DFT results

θ-TaN(0001) bearing a full NH overlayer in the N sites of the following layer, reaction N-H* + Hf(NMe2)4 → N-Hf(NMe2)3* + HNMe2 (Hf(NMe2)4 = tetrakis(dimethylamido)hafnium), lateral cell area 0.89 nm², under 10 Pa of gas by transition-state theory on optB88-vdW//r²SCAN+rVV10 (remark: r2SCAN+rVV10 missed its lab check on sticking probabilities; a structure isn't fully relaxed; crowded by its periodic images; its electronic state is in doubt) -> log10 of the site-normalized net reaction rate in s⁻¹ at 150 °C, with competing channels neglected -5.1, log10 of the site-normalized net reaction rate in s⁻¹ at 250 °C, with competing channels neglected -5.5, log10 of the site-normalized net reaction rate in s⁻¹ at 350 °C, with competing channels neglected -5.8, log10 of the site-normalized net reaction rate in s⁻¹ at 450 °C, with competing channels neglected -6.0
bare W(110) slab, reaction [C3H2N2]H* + MoCl5 → [C3H2N2]MoCl4* + HCl at a full inhibitor layer of imidazole (bound by imidazole → C3H3N2* + ½ H2; 6.1 per nm²), lateral cell area 1.48 nm², under 10 Pa of gas by transition-state theory on optB88-vdW//r²SCAN+rVV10 (remark: not checked against measurements; each molecule is taken to wait as the bound ion; from a constrained structure, not a true saddle; the adsorbed precursor is ionized, so this holds only at about one per cell; with estimated vibrations) -> log10 of the site-normalized net reaction rate in s⁻¹ at 250 °C, with competing channels neglected -12.0, log10 of the site-normalized net reaction rate in s⁻¹ at 400 °C, with competing channels neglected -6.8, log10 of the site-normalized net reaction rate in s⁻¹ at 550 °C, with competing channels neglected -3.5
amorphous HfO2 with 6.7 OH per nm², reaction LaCp3 → La(C5H5)2* + C5H5* (LaCp3 = tris(cyclopentadienyl)lanthanum), 1.19 nm² cell, gas at 10 Pa by transition-state theory on rev-vdW-DF2//r²SCAN+rVV10 (remark: this method missed its lab check on sticking probabilities; one patch of a glass that a learned potential made; the product can fall back, so it assumes a further step that takes 1 s; with estimated vibrations) -> log10 of the site-normalized net reaction rate in s⁻¹ at 150 °C, with competing channels neglected -3.4, log10 of the site-normalized net reaction rate in s⁻¹ at 250 °C, with competing channels neglected -5.5, log10 of the site-normalized net reaction rate in s⁻¹ at 350 °C, with competing channels neglected -7.0, log10 of the site-normalized net reaction rate in s⁻¹ at 450 °C, with competing channels neglected -8.2
amorphous Al2O3 surface bearing 7.2 OH groups per nm², reaction O-[C8H11O2Si]* + MoCl5 → O-MoCl4* + [C8H11O2Si]Cl at a full inhibitor layer of trimethoxy(phenyl)silane (bound by SiPh(OMe)3 + H* → SiC8H11O2* + CH4O; 1.8 per nm²), lateral cell area 1.11 nm², under 10 Pa of gas by transition-state theory on optB88-vdW//r²SCAN+rVV10 (remark: not checked against measurements; a product has no bond to the surface, and might desorb; an unconfirmed saddle; one patch of a glass that a learned potential made; other bonds change too; the separated products may be too high; the slab has a lower form; with estimated vibrations) -> log10 of the site-normalized net reaction rate in s⁻¹ at 250 °C, with competing channels neglected -0.8, log10 of the site-normalized net reaction rate in s⁻¹ at 400 °C, with competing channels neglected -0.9, log10 of the site-normalized net reaction rate in s⁻¹ at 550 °C, with competing channels neglected -0.8
bare Cu(110), reaction MoCl5 → MoCl5* (between the inhibitors) at a full inhibitor layer of butanethiol (bound by BuSH → C4H9S* + ½ H2; 5.6 per nm²), less one molecule per cell,, 1.08 nm² cell, gas at 10 Pa by transition-state theory on r²SCAN+rVV10 (remark: not checked against measurements; from a constrained structure, not a true saddle; the adsorbed precursor is ionized, so this holds only at about one per cell; the inhibitors move aside, over an unknown barrier; the top may be a constrained point on the way into the layer; with estimated vibrations) -> log10 of the site-normalized net reaction rate in s⁻¹ at 250 °C, with competing channels neglected 4.1, log10 of the site-normalized net reaction rate in s⁻¹ at 400 °C, with competing channels neglected 4.1, log10 of the site-normalized net reaction rate in s⁻¹ at 550 °C, with competing channels neglected 4.0
amorphous SiO2 surface bearing 4.1 OH groups per nm², reaction O-H* + Ru(EtCp)2 → O-Ru(EtCp)* + EtCpH (Ru(EtCp)2 = bis(ethylcyclopentadienyl)ruthenium) at a full inhibitor layer of (dimethylamino)dimethyl(octyl)silane (bound by SiMe2(nOct)(NMe2) + H* → SiC10H23* + C2H7N; 2.8 per nm²), less one molecule per cell,, lateral cell area 1.45 nm², under 10 Pa of gas by transition-state theory on HSE06-D3(BJ)//r²SCAN+rVV10 (remark: not checked against measurements; an unconfirmed saddle; one patch of a glass that a learned potential made; the reference layer relaxed to a lower form; the separated products may be too high; the slab has a lower form; with estimated vibrations) -> log10 of the site-normalized net reaction rate in s⁻¹ at 150 °C, with competing channels neglected -21.9, log10 of the site-normalized net reaction rate in s⁻¹ at 250 °C, with competing channels neglected -18.3, log10 of the site-normalized net reaction rate in s⁻¹ at 350 °C, with competing channels neglected -15.9
Ru(0001)-(2×2)-O (0.25 ML, hcp sites), reaction HfCl4 → HfCl3* + Cl* at a full inhibitor layer of aniline (bound by aniline → C6H6N* + ½ H2; 4.0 per nm²), less one molecule per cell,, lateral cell area 1.76 nm², under 10 Pa of gas by transition-state theory on rev-vdW-DF2//r²SCAN+rVV10 (remark: not checked against measurements; from a constrained structure, not a true saddle; with estimated vibrations) -> log10 of the site-normalized net reaction rate in s⁻¹ at 150 °C, with competing channels neglected 4.1, log10 of the site-normalized net reaction rate in s⁻¹ at 250 °C, with competing channels neglected 3.9, log10 of the site-normalized net reaction rate in s⁻¹ at 350 °C, with competing channels neglected 3.4
amorphous MoO3 with 4.1 OH per nm² (a model of molybdenum's native oxide), reaction O-H* + HfCl4 → O-HfCl3* + HCl at a full inhibitor layer of bis(dimethylamino)dimethylsilane (bound by SiMe2(NMe2)2 + H* → SiC4H12N* + C2H7N; 2.0 per nm²), 1.46 nm² cell, gas at 10 Pa by transition-state theory on rev-vdW-DF2//r²SCAN+rVV10 (remark: not checked against measurements; from a constrained structure, not a true saddle; one patch of a glass that a learned potential made; the products lie above the transition state; the separated products may be too high; the top may be a constrained point on the way into the layer; with estimated vibrations) -> log10 of the site-normalized net reaction rate in s⁻¹ at 150 °C, with competing channels neglected 3.5, log10 of the site-normalized net reaction rate in s⁻¹ at 250 °C, with competing channels neglected 3.3, log10 of the site-normalized net reaction rate in s⁻¹ at 350 °C, with competing channels neglected 3.1